orthorhombic Sn3Se2Te in Cmc2_1
functional: rev-vdW-DF2
total energy with respect to the P-3m1 structure: 134.3 meV atom⁻¹